Task: estimate the TASK on r2SCAN+rVV10 geometries result for a shorted capacitor of polar (Pca21) HfO2 (001) between Ti-ended TiN(111) electrodes (8 cation planes thick, rock-salt TiN strained to fit the film, abrupt single-domain model, polarization counted from cubic fluorite, with 1/2 O removed for each outermost cation at its top interface, polarized toward the top interface) (remark: not checked against measurements).
Answer: out-of-plane electric field in the film (negative if it opposes the polarization) -5.6 MV/cm

Q: What does TASK on r2SCAN+rVV10 geometries give for a (001)-oriented polar orthorhombic ZrO2 film (space group Pca2_1) between two short-circuited WSi2(110) electrodes (8 cation planes thick, tetragonal WSi2 strained to fit the film, abrupt single-domain model, polarization counted from cubic fluorite) (remark: not checked against measurements; the electrode is strained by up to 7.2%)?
A: The out-of-plane electric field in the film (negative if it opposes the polarization) is 6.7 MV/cm.